Computed values

Q: What does DFT (r2SCAN) give for BaBeSi2O6 (space group P21/c)?
A: The net magnetization is 0.00 μ_B/atom.